DFT results

trigonal Ti$_{5}$SSe$_{9}$ (P3m1)
functional: r²SCAN+D3(BJ)
density: 5.050 g/cm³
mean distance to the nearest neighbour: 2.527 Å
lattice constant a: 3.519 Å
lattice constant c: 30.11 Å
mean distance from the Ti site to its 6 nearest neighbours: 2.532 Å

DyNi2Pb (Fm-3m)
functional: GGA-PBEsol
density: 12.00 g/cm³
mean distance to the nearest neighbour: 2.797 Å
lattice constant a: 6.460 Å
mean distance from the Ni site to its 8 nearest neighbours: 2.797 Å